Calculated properties

Within DFT-PBEsol, randomly placed Ru vacancies in ruthenium aluminide (RuAl) in No. 221 (2.8 per 100 lattice sites, or 6% of the Ru sites) is found to have a density of 7.73 g/cm³ and a volume change from the perfect crystal with as many sites (uncertain by 0.5 points or more) of -0.4 %.
m-HfO2 (P21/c) with 50 cat.% Zr filling consecutive cation layers one by one along the polar phase's a axis (stress-free, Hf16Zr16O64 cell) was studied in r2SCAN+rVV10, where its density equals 8.001 g/cm³ and its effective polar phonon frequency equals 348 cm-1.
tetragonal (P42/nmc) ZrO2 with Mg on 3.12% of the cation sites and compensating vacancies on 1.56% of the O sites (clamped to the polar phase's (111) plane at +1% biaxial strain, in its own lowest orientation, one quasi-random Zr31MgO63 cell) was studied in r2SCAN+rVV10, where its density equals 5.918 g/cm³ and its effective polar phonon frequency equals 201 cm-1.
germanium-doped ZrO2, monoclinic P21/c polymorph, 25% cation-site doping (stress-free, one quasi-random Zr24Ge8O64 cell) was studied in r2SCAN+rVV10 (remark: the monoclinic phase is strongly distorted), where its density equals 5.848 g/cm³ and its effective polar phonon frequency equals 311 cm-1.
Within r2SCAN+rVV10, polar orthorhombic (Pca21) HfO2 with uncompensated vacancies on 3.12% of the O sites ((111) film at 0% biaxial strain, Hf32O62 cell) is found to have a density of 10.561 g/cm³ and an effective polar phonon frequency of 315 cm-1.
Within DFT-PBEsol, antisite disorder in Al1 Sc1 in No. 221 (long-range order parameter 0.75, where 1 is ordered and 0 random) is found to have a density of 3.12 g/cm³ and a volume change from the perfect crystal with as many sites (uncertain by 0.5 points or more) of 1.8 %.
Within rev-vdW-DF2, solid Zr(C13H14)Br2 (C13H14 has SMILES CC(C)(c1ccc[cH-]1)c1ccc[cH-]1) (molecular crystal, space group P21/m, 2 formula units per primitive cell) is found to have a density of 2.121 g/cm³, a lattice constant along the unique axis of 8.714 Å and a lowest optical phonon wavenumber at Γ of 24 cm-1.
Within r2SCAN+rVV10, Cd-substituted wurtzite ZnO (8.33% cation-site substitution) (stress-free, one quasi-random Zn44Cd4O48 cell) is found to have a density of 5.894 g/cm³, an effective polar phonon frequency (perpendicular to c) of 398 cm-1 and an effective polar phonon frequency (along c) of 375 cm-1.